{"compound": "tetragonal Ti4Zn", "space_group": "I4/mmm, no. 139", "system": "(100) biaxial strain, ε∥ = +2.4%, ε⊥ = 0", "method": "r2SCAN", "frequency of the lowest Γ-point optical mode (negative values denote imaginary frequencies) [1/cm]": 115.7}
{"compound": "tetragonal ZnSnSb2", "space_group": "I-42d, no. 122", "method": "GAM", "frequency of the lowest Γ-point optical mode (negative values denote imaginary frequencies) [1/cm]": 49.99}
{"compound": "Ga4PBiSb2", "space_group": "Pmm2", "method": "r2SCAN", "frequency of the lowest Γ-point optical mode (negative values denote imaginary frequencies) [1/cm]": 42.14}
{"compound": "orthorhombic InGa2AlAs4", "space_group": "Pmm2, no. 25", "system": "-0.8% equibiaxial strain in (001)", "method": "PET-OMAD-S (machine-learned potential)", "frequency of the lowest Γ-point optical mode (negative values denote imaginary frequencies) [1/cm]": 48.67}
{"compound": "rhombohedral Sc2Pd3Pt", "space_group": "R-3m, no. 166", "system": "in the unit cell of Sc2Co3Pt", "method": "SevenNet-l3i5 (machine-learned potential)", "frequency of the lowest Γ-point optical mode (negative values denote imaginary frequencies) [1/cm]": -85.97}
{"compound": "ScInN2", "space_group": "Pmm2", "method": "PET-OMat-S (machine-learned potential)", "frequency of the lowest Γ-point optical mode (negative values denote imaginary frequencies) [1/cm]": 89.74, "average lattice thermal conductivity at 300 K [W/mK]": 7.431, "κl,avg (300 K, no isotope scattering) [W/mK]": 7.435}
{"compound": "rhombohedral VNbC", "space_group": "R3m, no. 160", "method": "PBEsol", "frequency of the lowest Γ-point optical mode (negative values denote imaginary frequencies) [1/cm]": 224.9}
{"compound": "tetragonal AgCu2SbS4", "space_group": "I-42m, no. 121", "method": "LDA", "frequency of the lowest Γ-point optical mode (negative values denote imaginary frequencies) [1/cm]": 44.26}
{"compound": "trigonal Ca2Au2AsP", "space_group": "P3m1, no. 156", "system": "strained +1.8% in shear between [0001] and [11-20]", "method": "r2SCAN", "remark": "doubtful", "frequency of the lowest Γ-point optical mode (negative values denote imaginary frequencies) [1/cm]": 42.13}
{"compound": "Ca2Mg2AsS2Cl", "space_group": "Imm2", "method": "vdW-DF3-opt1", "frequency of the lowest Γ-point optical mode (negative values denote imaginary frequencies) [1/cm]": -55.54}
{"compound": "CsLiOsO4", "space_group": "I-4", "method": "r²SCAN+D3(BJ)", "frequency of the lowest Γ-point optical mode (negative values denote imaginary frequencies) [1/cm]": 70.10}
{"compound": "chalcopyrite AgAlSe2", "system": "uniaxially strained by +2% along [001]", "experiment": "unstrained AgAlSe2 (chalcopyrite, I-42d): refractive index 2.47", "method": "r2SCAN", "frequency of the lowest Γ-point optical mode (negative values denote imaginary frequencies) [1/cm]": 29.00, "ε∞ (isotropic average)": 6.106, "static refractive index n(0) averaged over directions": 2.471}
{"compound": "tetragonal MgMnPd4Au2N2", "space_group": "I4/mmm, no. 139", "method": "r2SCAN", "remark": "not the ground state", "frequency of the lowest Γ-point optical mode (negative values denote imaginary frequencies) [1/cm]": 61.70}
{"compound": "Li7O2I3", "space_group": "I4/mmm", "method": "vdW-DF3-opt1", "frequency of the lowest Γ-point optical mode (negative values denote imaginary frequencies) [1/cm]": 55.79}
{"compound": "tetragonal FeNi3Al4", "space_group": "P4/mmm, no. 123", "system": "-1.2% equibiaxial strain in (100)", "method": "PBEsol", "frequency of the lowest Γ-point optical mode (negative values denote imaginary frequencies) [1/cm]": 126.1}
{"compound": "tetragonal Ga3PSb2", "space_group": "I-4m2, no. 119", "method": "r2SCAN", "frequency of the lowest Γ-point optical mode (negative values denote imaginary frequencies) [1/cm]": 55.35, "average lattice thermal conductivity at 300 K [W/mK]": 20.22, "in-plane (⊥ c) lattice thermal conductivity at 300 K [W/mK]": 22.05, "κl,avg (300 K, no isotope scattering) [W/mK]": 20.71}
{"compound": "rhombohedral Al2AsSb", "space_group": "R3m, no. 160", "system": "uniaxially strained by +0.5% along [11-20]", "method": "PBEsol", "frequency of the lowest Γ-point optical mode (negative values denote imaginary frequencies) [1/cm]": 56.00, "average lattice thermal conductivity at 300 K [W/mK]": 32.74, "in-plane (⊥ c) lattice thermal conductivity at 300 K [W/mK]": 35.40, "κL,c(300 K) [W/mK]": 27.41, "κl,avg (300 K, no isotope scattering) [W/mK]": 33.22}
{"compound": "hexagonal NbSe", "space_group": "P63/mmc, no. 194", "system": "in the unit cell of NbS", "method": "r2SCAN", "frequency of the lowest Γ-point optical mode (negative values denote imaginary frequencies) [1/cm]": 179.0}
{"compound": "tetragonal BeZnSe2", "space_group": "P-4m2, no. 115", "method": "LDA", "frequency of the lowest Γ-point optical mode (negative values denote imaginary frequencies) [1/cm]": 103.0, "ε∞ (isotropic average)": 6.707, "static refractive index n(0) averaged over directions": 2.590, "optical anisotropy Δn (ne − no)": 0.015}
{"compound": "monoclinic Y2AgF8", "space_group": "C2/m, no. 12", "system": "in the unit cell of La2AgF8", "method": "HSE06", "frequency of the lowest Γ-point optical mode (negative values denote imaginary frequencies) [1/cm]": 35.38}
{"compound": "tetragonal BePbN2", "space_group": "I-42d, no. 122", "method": "LDA", "frequency of the lowest Γ-point optical mode (negative values denote imaginary frequencies) [1/cm]": 117.4}
{"compound": "orthorhombic PdF4", "space_group": "Fdd2, no. 43", "system": "(001) biaxial strain, ε∥ = +2.4%, ε⊥ = 0", "method": "r2SCAN", "frequency of the lowest Γ-point optical mode (negative values denote imaginary frequencies) [1/cm]": 50.63}
{"compound": "chalcopyrite ZnGeP2", "space_group": "I-42d, no. 122", "system": "+1% equibiaxial strain in (110)", "method": "SevenNet-0 (machine-learned potential)", "frequency of the lowest Γ-point optical mode (negative values denote imaginary frequencies) [1/cm]": 88.95}
{"compound": "orthorhombic V2Al", "space_group": "Cmcm, no. 63", "system": "+2% equibiaxial strain in (010)", "method": "PBEsol", "frequency of the lowest Γ-point optical mode (negative values denote imaginary frequencies) [1/cm]": 139.5}
{"compound": "scheelite-type PbMoO4", "system": "at p = 12 GPa", "experiment": "PbMoO4 (I41/a) at ambient pressure: thermal conductivity 1.5 W/(m K) (along c); PbMoO4 (scheelite, I41/a) at ambient pressure: thermal conductivity 1.5 W/(m K) (single crystal, 298 K)", "method": "r2SCAN", "frequency of the lowest Γ-point optical mode (negative values denote imaginary frequencies) [1/cm]": 64.07, "average lattice thermal conductivity at 300 K [W/mK]": 3.006, "in-plane (⊥ c) lattice thermal conductivity at 300 K [W/mK]": 3.222, "κL,c(300 K) [W/mK]": 2.573, "κl,avg (300 K, no isotope scattering) [W/mK]": 3.014}
{"compound": "hexagonal YPdP", "space_group": "P63/mmc, no. 194", "method": "r2SCAN", "frequency of the lowest Γ-point optical mode (negative values denote imaginary frequencies) [1/cm]": 67.05}
{"compound": "cubic MnZrF6", "space_group": "Fm-3m", "system": "+1% biaxial strain in the (001) plane", "method": "HSE06", "remark": "doubtful: two programs disagree under PBEsol", "frequency of the lowest Γ-point optical mode (negative values denote imaginary frequencies) [1/cm]": 44.43}
{"compound": "cubic HfFeIrIn", "space_group": "F-43m, no. 216", "system": "-1.2% equibiaxial strain in (110)", "method": "PBEsol", "frequency of the lowest Γ-point optical mode (negative values denote imaginary frequencies) [1/cm]": 160.2}
{"compound": "BaCaHg2Al2", "space_group": "P-3m1", "method": "SevenNet-l3i5 (machine-learned potential)", "frequency of the lowest Γ-point optical mode (negative values denote imaginary frequencies) [1/cm]": 44.19}
{"compound": "tetragonal Fe4Ir", "space_group": "I4/m, no. 87", "system": "+3% strain along [110], no Poisson relaxation", "method": "SevenNet-0 (machine-learned potential)", "frequency of the lowest Γ-point optical mode (negative values denote imaginary frequencies) [1/cm]": 104.2}
{"compound": "orthorhombic TaMo2N", "space_group": "Cmmm, no. 65", "method": "HSE06", "frequency of the lowest Γ-point optical mode (negative values denote imaginary frequencies) [1/cm]": 99.71}
{"compound": "monoclinic CaOBr", "space_group": "C2/m, no. 12", "method": "r²SCAN+D3(BJ)", "frequency of the lowest Γ-point optical mode (negative values denote imaginary frequencies) [1/cm]": 63.15}